DFT results

Formula; Symmetry; Case; Theory; Remark; Result
ScAgTe2; P-421m; (001) surface, 4.6 Å film; HISS+SOC; doubtful: it includes the strain energy of another functional's geometry; surface energy 0.17 J/m2
trigonal Ni-Cu-Al compound NiCu₃Al₂; P3m1; Zn_Al (site 1 of 4), with 8.33% zinc; PBEsol; doubtful: the cells may be in different spin or electronic states, so their differences needn't come from the stated change; "density of states within about 0.4 eV of the Fermi level 0.519 states/eV per atom; net spin moment of the cell 0.502 μB"
orthorhombic Ga₂Al₃As₄Sb; Imm2; (010) facet, thickness t = 6.1 Å; PBEsol; -; surface energy 0.76 J/m2
eldfellite (NaFeS₂O₈); -; Ru_Fe, 1 in every 4 substituted; r2SCAN; not the ground state; "lattice constant a 7.996 Å; lattice constant b 5.204 Å; mean distance from the doped site to its 6 nearest neighbours 2.036 Å; change in volume per atom -0.169 %"
Au3InSb2; Cmcm; -; rSCAN; doubtful: it includes the strain energy of another functional's geometry; formation energy -0.09 eV/atom
Mn7As2P2; Amm2; -; PBEsol+DMFT; -; "largest lasting moment of a d shell in the paramagnet 3.786 μB; largest instantaneous moment of a d shell 3.901 μB"
triclinic Li₆CuB₄O₁₀; P1; V_Li× (site 6 of 6), 42 atoms/cell; PBEsol+DMFT; -; "largest lasting moment of a d shell in the paramagnet 0.825 μB; largest instantaneous moment of a d shell 0.922 μB"
TiFeCoIn; F-43m; -; PBEsol; -; volume 13.3 Å³/atom
LaPt4Zn2Al; R-3m; neutral Pt vacancy (4-fold site), 32-atom cell, from the pure elements; SevenNet-l3i5 (machine-learned potential); -; formation energy 1.15 eV
rock-salt CdO; -; -; PBEsol+U; -; "density of states within about 0.4 eV of the Fermi level 0.272 states/eV per atom; highest zone-centre vibration of the computed cell 380.7 cm⁻¹"
tetragonal ordered Hf₂Ge₀.₅Si₀.₅; P4/mcc; Hf-site vanadium, 1 in every 16 substituted; PBEsol; -; substitution energy 1.04 eV
tetragonal Si₇C; I4̄2m; V_Si× (site 1 of 3), 32 atoms/cell; r2SCAN; -; "mean outward shift of the defect site's first shell of neighbours -0.003 Å; largest shift of a host atom 0.041 Å"
orthorhombic hafnium tungsten iridium oxide (Hf₂WIrO₈); Cmm2; (100) facet, thickness t = 10.2 Å; r2SCAN; -; work function 5.27 eV
Mg3Zn8Ga; Cm; neutral Mg vacancy (next to 3 Ga, 1 Mg and 12 Zn), 36-atom cell, from the pure elements; PBEsol; -; formation energy 1.07 eV
monoclinic W-Mo-Al compound WMo₂Al₈; C2/m; Hg_Al (next to 8 Al, 3 Mo and 1 W), 1 in every 24 substituted; HSE06; -; substitution energy 2.15 eV
tetragonal Ca-Zn-In compound Ca₄Zn₃In; I4/mmm; (100) facet, thickness t = 10.4 Å; PBEsol; -; work function 3.21 eV
Ca3YPt4; I4/mmm; neutral Ca-on-Y antisite, 32-atom cell; PBEsol; -; density of states within about 0.4 eV of the Fermi level 0.295 states/eV per atom
monoclinic ScAg₃As₂O₈; C2/m; -; vdW-DF-cx; -; calculated band gap 0.70 eV
monoclinic ordered CdS₀.₅Se₀.₅; Pm; Liᵢ×, supercell size: 24 atoms, reference: pure elements; HSE06; doubtful: it includes the strain energy of another functional's geometry; formation energy -0.06 eV
tetragonal Mn-Al compound MnAl; P4/mmm; Ni_Mn, with 12.5% nickel; PBEsol; -; "density of states within about 0.4 eV of the Fermi level 0.617 states/eV per atom; spin polarisation near the Fermi level -37.33 %; net spin moment of the cell 15.02 μB; largest spin moment on one atom 2.422 μB"
ZrTi4NbN6; P2/m; neutral Ti vacancy (site 1 of 2), 24-atom cell, from the pure elements; PET-OMat-S (machine-learned potential); -; formation energy 2.66 eV
IrPb4; P4/nbm; -; LDA; -; density of states within about 0.4 eV of the Fermi level 0.507 states/eV per atom
orthorhombic tantalum boride (Ta₃B₄); Immm; Pb_Ta (7-fold site), 1 in every 15 substituted; r2SCAN; -; substitution energy 7.43 eV
calcium iridium oxide (CaIrO₃); -; (001)-cut slab, approximately 10 Å thick; HSE06; -; work function 4.92 eV
trigonal tantalum niobium molybdenum phosphide (TaNbMo₂P₄); P3m1; -; vdW-DF2; -; density of states within about 0.4 eV of the Fermi level 0.406 states/eV per atom
orthorhombic Ti-Ta-Mo-Co compound Ti₂TaMoCo₈; Pmm2; Mg_Ti (next to 12 Co, 2 Ta and 2 Ti), 1 in every 4 substituted; PBEsol; -; substitution energy 1.15 eV
ZrTiNbSb; I4/mmm; -; r2SCAN+SOC; -; formation energy -0.39 eV/atom
Cu3AsS4; I-42m; -; r2SCAN; -; density of states within about 0.4 eV of the Fermi level 0.180 states/eV per atom
PbFCl-type GdOCl; -; (100) facet, thickness t = 7.8 Å; r2SCAN; -; surface energy 0.81 J/m2
hexagonal W₂MoSe₂Te₄; P6̄m2; Wᵢ×, 36 atoms/cell; LDA; doubtful; "net spin moment of the cell 0.450 μB; largest spin moment on one atom 0.094 μB"
hexagonal Y-Ni-Cu-Al compound Y₃Ni₂CuAl₃; P6̄2m; (101̄0) facet, thickness t = 6.0 Å; vdW-DF3-opt2; doubtful: it includes the strain energy of another functional's geometry; surface energy 1.65 J/m2
CrMoCN; P3m1; -; PBEsol; -; lowest optical phonon at the zone centre (negative if imaginary) 150.7 cm⁻¹